At the RPBE//r2SCAN+rVV10 level, the reaction Zr(CF3COO)* + 3 F* → Zr vacancy + ZrF3(CF3COO)(g) at a top Zr atom (originally bonded to 6 F) on (100) surface of β-ZrF4 (surface area of 1.54 nm² per cell) (remark: not checked against measurements) shows a desorption energy of the etching product of 0.65 eV.

According to ωB97M-V/C-PCM//B3LYP-D4, the aqueous oxidation of the Si-Si bond of Si(AsH2)(SiH3)(OH)-SiH3 (a cluster model of silicon with arsenic) by H2O2 (3 further explicit waters, etchant at 1 mol/L, multistep oxidation) (remark: this method missed its lab check) has a ΔG(separated reactants → reactant complex) at 25 °C of 29.0 kJ/mol, a ΔG of the adduct intermediate with respect to the separate reactants at 25 °C of 81.7 kJ/mol, a ΔG‡ of TS2 for Si–O formation with Si–Si cleavage, O–O cleavage and H transfer at 25 °C, measured from the separated reactants of 110.6 kJ/mol and a ΔG of the product complex vs. separated reactants (25 °C) of -504.6 kJ/mol.

At the r2SCAN on r2SCAN+rVV10 geometries level, a surface Rh atom (bonded to 9 Rh, and to N of the adsorbate; 0.1 Å above the adsorbate-free surface's top heavy atom; one of 3 alike) beside reacted NF3 (split into N (on Rh) and 3 × F (on Rh)) on bare Rh(111) (coverage 1.01 per nm²) (remark: other products may be lower) shows an initial-state Bader charge of Rh (no core hole) of 0.22 e, a Bader charge of Rh with the core hole (hole charge included) of 0.07 e and a peak-to-peak variation of the initial-state rhodium 3d5/2 shift among like atoms of 0.10 eV.

At the harmonic transition-state theory on RPBE//rev-vdW-DF2 level, the reaction N(CH3)2* + NH3* → HN(CH3)2* + NH2* on Hf/N-terminated HfN(100) (remark: the program warned about an electronic state; a lower minimum lies just before the saddle) shows a log10(k_f/s⁻¹) at 200 °C, per site at unit coverages of 7.8, a log10(k_f/s⁻¹) at 300 °C, per site at unit coverages of 8.4 and a log10(k_f/s⁻¹) at 400 °C, per site at unit coverages of 8.8.

At the rev-vdW-DF2 level, the band of the torsion of CH3 bonded to N (mixed with the skeletal bend at Hf bonded to Ge and three N; 3 modes per cell) at the reacting site after the step Ge-H* + Hf(NMe2)4 → Ge-Hf(NMe2)3* + HNMe2 on Ge(100)-(2×1), with one H on each dimer atom (1.3 nm² cell) (remark: the product may have lower forms) shows an intensity-weighted ⟨ν̃_harm⟩ of 303 cm-1.

According to optB88-vdW//rev-vdW-DF2, SiCl3N(CH3)2(ads) → N(CH3)2(ads) + SiCl3(ads) on δ-Ni2Si(100) with Ni termination, axes b < a < c (remark: not checked against measurements) has a reaction energy with each species adsorbed separately of -0.43 eV.

According to r2SCAN+rVV10, a full inhibitor layer of pyridine (bound by pyridine + H* → C5H6N*) on native oxide of tungsten, modeled as amorphous WO3 with 4.1 OH per nm² (1.46 nm² supercell, coverage of 1.4 molecules/nm²) (remark: one more molecule would fit; one patch of a glass that a learned potential made; this layer may not form) has an absolute energy of the slab's highest occupied level (vs. vacuum) of -5.97 eV and an energy of the slab's lowest empty electronic level with the vacuum level at zero of -3.25 eV.

According to B2GP-PLYP-D3(BJ)//ωB97X-D3(BJ), gaseous IrCl2(OH) (name: dichloro(hydroxo)iridium) (remark: not checked against measurements) has a vertical photodetachment energy of the anion of 3.27 eV.

According to r2SCAN+rVV10, polar orthorhombic (Pca21) HfO2 with Y on 6.25% of the cation sites, Gd on 6.25% of the cation sites and compensating vacancies on 3.12% of the O sites (stress-free, one quasi-random Hf28Y2Gd2O62 cell) has an effective coordination number of yttrium of 6.8, a d_mean(Y), bond length of 2.287 Å, an effective coordination number of hafnium of 6.5, a d_mean(Hf), bond length of 2.124 Å, an effective coordination number of gadolinium of 6.8 and a d_mean(Gd), bond length of 2.314 Å.

According to HSE06 on r2SCAN geometries, an O vacancy (charge +1; the missing O was bonded to 3 Ga; nearest metals Ga at 1.5 Å, Ga at 1.9 Å, Ga at 2.1 Å, Ga at 3.2 Å and Ga at 3.5 Å) in amorphous indium gallium oxide with an atomic In:Ga ratio of 1:5 (remark: not checked against measurements; a learned potential made the glass; this form is never the stable one in HSE06) has a standard deviation of the full EPR spectrum due to In, Ga and H hyperfine splittings of 89.2 mT, a standard deviation σ of the entire In, Ga and H hyperfine pattern in ESR after removing the nucleus with the largest contribution of 15.3 mT and a participation ratio (PR) of the spin density as a fraction of a roughly 180-atom cell of 0.032.

According to PBE0-D3(BJ), the gas-phase reaction MoHCl4 → MoCl3 + HCl (remark: not checked against measurements; the products need a change of spin) has an enthalpy of activation at 298 K (one step) of 100.5 kJ/mol and a single-step entropy of activation, ΔS‡, at 298 K and 1 bar of 21 J/(mol K).

At the TASK level, an N vacancy near the interface of Al2O3 on GaN(0001) (1.5 Å into the GaN from interface 1, the Ga face, (0001), of GaN against Al2O3, at a site bonded to 4 Ga) (remark: one site in one model; the defect moves or rebonds away from this site; includes a wider rearrangement of the stack; the same calculation in HSE06 missed its lab check) shows a thermodynamic charge-state transition energy (+1/-1) from the valence band top of GaN of 2.84 eV.

According to r2SCAN+rVV10, an O atom (bonded to C and Si of the surface) of reacted atomic O (turned into CH3O (with CH3 from the slab, on Si)) on α-cristobalite SiO2(101) with 4.9 Si-CH3 per nm² (coverage 0.61 per nm²) (remark: other products may be lower) has an O(adsorbate)-C(surface) bond distance of 1.42 Å, an O(adsorbate)-Si(surface) bond distance of 1.63 Å and a z − z(top heavy atom of the adsorbate-free surface) of -0.8 Å.

At the rev-vdW-DF2 level, the reaction Ti(CH3)Cl3* + AlH2* → Ti(CH3)Cl2* + AlH2Cl* on Al-terminated γ-TiAl(110) (remark: this method puts whole depositions too far uphill; a bond is so stretched that an adsorbate may be little more than its pieces) shows a reaction energy with each species adsorbed separately of 0.00 eV.

According to r2SCAN+SOC + Boltzmann transport with a constant relaxation time, CsCl-type LaIn [Pm-3m] (r2SCAN structure) (remark: the same calculation in r2SCAN missed its lab check on Hall coefficients for a constant mean free path; the lattice has imaginary phonons at 295 K in one or more functionals; the mean Hall coefficient's sign depends on the scattering that is assumed) has an ordinary low-field Hall coefficient R_H at 295 K (negative for electrons) of -11.9 ×10⁻¹⁰ m³/C.

According to binary-encounter-Bethe (BEB) theory on Hartree-Fock orbitals with an ωB97M-V threshold, gaseous Mo(CNMe) (name: (methyl isocyanide)molybdenum) (remark: not checked against measurements; Hartree-Fock's electronic state may differ from DFT's; a ground state's spin is unsure) has a maximum total electron-impact ionization cross section of 12.8 Å² and an electron impact energy at maximum σ_ion of 68 eV.

According to ωB97M-V//ωB97X-D3(BJ), gaseous TiF4 (name: titanium tetrafluoride) has a Ti 3d character of the added electron's orbital in the geometry-optimised anion of 73 %, a F 2p character of the added electron's orbital in the geometry-optimised anion of 14 %, a proportion of the additional electron's orbital in the relaxed negative ion not described by the free atoms' occupied shells of 10 % and a r_rms of the extra electron's orbital in the relaxed anion of 1.1 Å.

According to r2SCAN on r2SCAN+rVV10 geometries, a free-standing HfO2 slab (parent phase: polar orthorhombic Pca21, orientation: (001), cation layers: 6) (polar c axis, +3% in-plane biaxial strain, unpassivated, face labels refer to the polarization before relaxation) (remark: not checked against measurements) has an E_bulk(parent crystal, same strain) − E_bulk(monoclinic P21/c, unstrained) of 132.0 meV per cation.

According to r2SCAN+rVV10, a surface Al atom (bonded to 6 Ni and 2 Al, and to O of the adsorbate; 0.2 Å above the adsorbate-free surface's top heavy atom) beside intact adsorbed EtCOOH on bare NiAl (110) substrate (θ = 1.08 nm⁻²) has a distance from Al to its nearest bonded Ni neighbour of 2.51 Å, a longest Al–Ni bond length of 2.69 Å, a length of the shortest aluminum–aluminum bond of 2.87 Å, a largest bonded Al–Al distance of 2.89 Å and a substrate–adsorbate bond distance d(Al–O) of 1.92 Å.

At the r2SCAN level, a N_i center in wurtzite gallium nitride (ground-state configuration in each charge state) (remark: not checked against measurements) shows an E(+1/0) - E_VBM of 1.46 eV, a pressure coefficient of ε(+1/0) − E_V of -6 meV/GPa and a d(E_C − E_T)/dp, +1/0 level of 42 meV/GPa.

At the r2SCAN with a full core hole level, an O atom (neighbours Ga at 1.81 Å (which has 4 O), Ga at 1.92 Å (5 O), In at 2.19 Å (6 O); 1.67 Å from the defect) at an O vacancy (charge +2; the missing O was bonded to 3 Ga; nearest metals Ga at 2.0 Å, Ga at 2.1 Å, Ga at 2.2 Å, Zn at 2.7 Å and Zn at 3.1 Å) in amorphous In-Ga-Zn-O (In:Ga:Zn = 1:2:1) (remark: such values missed their lab check; a learned potential made the glass) shows an O K-edge onset energy relative to that of the same atom in the defect-free cell of 0.49 eV and a shift of the intensity-weighted mean energy of the O K-edge absorption vs. the same atom with the defect absent of -0.23 eV.

At the HSE06 on r2SCAN geometries level, an In atom (bonded to 5 O at 2.00 to 2.31 Å) in amorphous InGaZnO4 of low density (4.75 g/cm³) (defect-free, quenched sample 7) (remark: such values missed their lab check, which had only other elements; a learned potential made the glass) shows a ¹¹⁵In NQCC (C_Q) of 296 MHz.

According to ωB97M-V//r2SCAN+rVV10, the reaction Mg(PEt3)2* + 2 Cl* → Mg vacancy + MgCl2(PEt3)2(g) at a top Mg atom (originally bonded to 5 Cl) on (10-14) MgCl2 (surface area of 1.56 nm² per cell) (remark: not checked against measurements; a state may be metastable) has a desorption energy of the etching product of 2.59 eV.

At the LAK on r2SCAN geometries level, an O vacancy (charge +1; the missing O was bonded to 3 Ga; nearest metals Ga at 1.8 Å, Ga at 2.5 Å, Ga at 2.7 Å, In at 3.0 Å and Ga at 3.3 Å) in amorphous indium gallium oxide with an atomic In:Ga ratio of 1:1 (remark: not checked against measurements; a learned potential made the glass; it may ionize in a larger cell; this form is never the stable one in HSE06) shows a standard deviation of the full EPR spectrum due to In, Ga and H hyperfine splittings of 99.6 mT, a standard deviation σ of the entire In, Ga and H hyperfine pattern in ESR after removing the nucleus with the largest contribution of 31.5 mT and a participation ratio (PR) of the spin density as a fraction of a roughly 180-atom cell of 0.036.